Calculated properties

According to r2SCAN+D3(BJ), ZrTiNi4Te6 (#6) has an average distance d_avg from Ti to the 10 nearest atoms of 2.798 Å and an average distance d_avg from Zr to the 10 nearest atoms of 2.872 Å.